DFT results

[r2SCAN+U+rVV10] orthorhombic Br9Cs3Ti2 [No. 36]: average electron effective mass = 5.10 m_e
[r2SCAN+U] monoclinic I8NaPu2Rb [No. 10]: total magnetic moment per atom = 0.83 μ_B/atom
[r²SCAN] monoclinic GeS6Si2 [No. 15]: G = 20.3 GPa, Young's modulus E = 49.2 GPa, Poisson ratio (ν) = 0.21, theoretical density = 2.59 g/cm³, K = 27.7 GPa, Ranganathan–Ostoja-Starzewski anisotropy index = 1.4
[r²SCAN] rhombohedral Cu3Fe [No. 166]: total magnetic moment per atom = 0.71 μ_B/atom
[r²SCAN] tetragonal BCoLaN [No. 129]: volume-normalized absorption cross section of a small nanosphere in water (400–700 nm) = 17 μm²/μm³, volume-normalized absorption cross section of a small nanosphere in water (700–1350 nm) = 5.3 μm²/μm³
[r²SCAN] Pd9AuTe2 [P4/mmm]: avg. Im ε_inter for λ from 800 to 2500 nm = 56
[HSE] cubic Tl3VS4 (thallium vanadium sulfide) [No. 217]: computed E_g (direct) = 2.73 eV, computed band gap including spin-orbit coupling = 2.70 eV, computed lowest direct energy gap with spin–orbit effects = 2.70 eV [measured: band gap = 1.76 eV (cubic, photoconductivity), band gap = 1.8 eV]
[r²SCAN] trigonal N2Sc3Sn2Zr [No. 156]: reflectance at 450 nm = 50 %, reflectance at 550 nm = 53 %, reflectance at 633 nm = 50 %, reflectance at 650 nm = 49 %
[r²SCAN] hexagonal C3InTi4 [No. 194]: main component V_zz of the EFG tensor at In = -21.9 ×10²¹ V/m², η of the EFG at In = 0.00, modulus of the indium nuclear quadrupole coupling e²Qq/h = 409 MHz, In NQR frequency ν_NQR (highest line) = 68.2 MHz
[r²SCAN] monoclinic Ca2PdSi2 [No. 12]: mean Ca Bader volume = 14.0 Å^3, mean Pd Bader volume = 23.9 Å^3, mean Si Bader volume = 26.1 Å^3
[r²SCAN] tetragonal La4Mg3 [No. 139]: CIELAB lightness = 87, a* value = 0.00, yellowness (b*) = 1, C* (CIELAB color) = 1
[r2SCAN+rVV10] tetragonal BiCaNSr2 [No. 123]: second-order elastic constant C11 = 113 GPa, second-order elastic constant C12 = 15.9 GPa, second-order elastic constant C13 = 25.9 GPa, second-order elastic constant C33 = 113 GPa, second-order elastic constant C44 = 48.5 GPa, second-order elastic constant C66 = 36.3 GPa
[HSE] monoclinic BiLaNa2O4 [No. 10]: computed E_g (direct) = 3.25 eV, computed band gap including spin-orbit coupling = 2.39 eV, computed lowest direct energy gap with spin–orbit effects = 2.88 eV
[r2SCAN+rVV10] monoclinic AgKSSeTeZr [No. 11]: electron occupation of the 3p subshell per potassium atom = 6.0, VBM-referenced center of mass of the occupied K 3p partial DOS = -14.13 eV, electron occupation of the 4d subshell per silver atom = 9.8, VBM-referenced center of mass of the occupied Ag 4d partial DOS = -4.33 eV, electron occupation of the 4d subshell per zirconium atom = 2.7, electron occupation of the 5s subshell per tellurium atom = 1.8
[r2SCAN+rVV10] monoclinic Cl6CsIn2K3 [No. 12]: average electron effective mass = 1.00 m_e
[r2SCAN+rVV10] orthorhombic BiGe2La2 [No. 65]: DOS at E_F with SOC = 0.38 per eV per atom
[r²SCAN] TaMn4Ga [F-43m]: first-neighbor distance r(Mn–Mn) = 2.39 Å, Mn–Ga nearest-neighbor distance = 2.83 Å, Ta–Mn nearest-neighbor distance = 2.84 Å
[r²SCAN] Ho3Co2Ge4 [C2/m]: bulk modulus B_0 = 102 GPa
[r²SCAN] rhombohedral Al2La2Zn15 [No. 166]: La 5d projected DOS at the Fermi level (states/eV per La atom) = 0.49, La 4f projected DOS at the Fermi level (states/eV per La atom) = 0.098, Zn 3d projected DOS at the Fermi level (states/eV per Zn atom) = 0.005, Al 3p projected DOS at the Fermi level (states/eV per Al atom) = 0.18
[HSE] hexagonal SnSrZn [No. 194]: computed band gap including spin-orbit coupling = 0.00 eV
[r²SCAN] Er2Pd2Pb [P4/mbm]: product of resistivity and electron mean free path along the least favourable axis = 18.8 ×10⁻¹⁶ Ω m²
[r²SCAN] tetragonal FeRh2V [No. 139]: V 3d projected DOS at the Fermi level (states/eV per V atom) = 1.14, Fe 3d projected DOS at the Fermi level (states/eV per Fe atom) = 0.70, Rh 4d projected DOS at the Fermi level (states/eV per Rh atom) = 0.50
[r²SCAN] SrNi3Ga2 [P6/mmm] (remark: metallic, and in good metals electrons carry most of the heat): B/G = 1.86, v_l = 5.15 km/s, transverse speed of sound = 2.88 km/s, mean sound velocity v_m = 3.21 km/s, Θ_D = 382 K, κ_ph,min = 0.97 W/m-K
[r2SCAN + SOC] hexagonal Co5Pt [No. 189]: magnetocrystalline anisotropy constant = 2.45 MJ/m³, E_MCA = 0.21 meV per magnetic atom, anisotropy field B_a = 3.9 T, magnetic hardness parameter κ = 1.10, BH_max limit = 505 kJ/m³, magnetization due to electron spin = 1.59 T